DFT results

cubic CaSiO3 perovskite (under biaxial strain of +1.5% in the (110) plane) was studied in DFT (r2SCAN) (remark: without LO-TO splitting), where its ω_max(Γ) equals 727 1/cm.